According to HSE, a slab cut parallel to the (001) plane of RbBr (about 10 Å thick, with K for the outermost Rb) has an ionization potential (IP) of 6.88 eV.
According to HSE06@PBE, c-Si(001) surface (10.9 Å film, hydrogen-capped) has an ionization potential (IP) of 5.36 eV.
According to PBEsol+D3(BJ), the (11-20) surface of ZnSiN2 (space group R3m) (4.6 Å film) has an ionization potential (IP) of 5.61 eV.
At the optB88-vdW level, In2Ga3As5(11-20) surface (space group R3m) (4.1 Å film) shows an ionization potential (IP) of 5.16 eV.